Computed values

| formula | symmetry | system | theory | remark | formation energy for EF in the middle of the band gap [eV] |
|---|---|---|---|---|---|
| lithium niobium oxide (Li7NbO6) | R3, No. 146 | O-site vacancy, 9b (0.05 0.68 0.1), allowed μi giving the lowest defect E_form | r2SCAN with HSE06 band edges | The perfect crystal gains by a distortion that a defect or a carrier set off in another calculation, so it is probably unstable at 0 K, and these numbers are for the undistorted form | 0.11 |
| BaCa2Si3O9 | P-1, No. 2 | P-on-Si substitution, most favourable growth environment for this defect, position 2i, (x, y, z) = (0.23, 0.74, 0.48) | r2SCAN with HSE06 band edges | - | 0.27 |
| sodium silicide (NaSi) | C2/c, No. 15 | Ga-on-Si substitution, Wyckoff site 8f, x = 0.06, y = 0.2, z = 0.69, optimal growth conditions for forming this defect | r2SCAN with HSE06 band edges | - | 0.62 |
| yttrium copper sulfide (YCuS2) | Pnma, No. 62 | Y interstitial, growth conditions giving the lowest defect formation energy | r2SCAN with HSE06 band edges | - | 3.34 |